Computed values

We ran DFT (r2SCAN) on Cs1 H3 Mg1 in R-3m, No. 166 and found that its vibrational free energy F_vib at T = 50 K is 105 meV atom⁻¹, its vibrational free energy F_vib at T = 100 K is 102 meV atom⁻¹, its vibrational free energy F_vib at T = 200 K is 91 meV atom⁻¹, its vibrational free energy F_vib at T = 298 K is 75 meV atom⁻¹, its vibrational free energy F_vib at T = 600 K is -2 meV atom⁻¹ and its vibrational free energy F_vib at T = 1000 K is -152 meV atom⁻¹. When Ca1 Mn2 O5 S2 Sr3 in I-4m2, No. 119 is calculated with DFT (r2SCAN), the vibrational free energy F_vib at T = 50 K is 49 meV atom⁻¹, the vibrational free energy F_vib at T = 100 K is 47 meV atom⁻¹, the vibrational free energy F_vib at T = 200 K is 35 meV atom⁻¹, the vibrational free energy F_vib at T = 298 K is 13 meV atom⁻¹, the vibrational free energy F_vib at T = 600 K is -93 meV atom⁻¹ and the vibrational free energy F_vib at T = 1000 K is -290 meV atom⁻¹. When Sr2Cu(OH)6 in P21/c is calculated with r2SCAN and HSE06, the static εr is 11.2. We ran DFT (r2SCAN) on Ba1 O6 Ta2 in Pbam, No. 55 (at 300 K) and found that its median phonon mean free path for heat conduction is 7.7 nm, its median vg of heat-carrying phonons is 2.7 km s⁻¹ and its τ_median of heat-conducting phonons is 2.9 ps.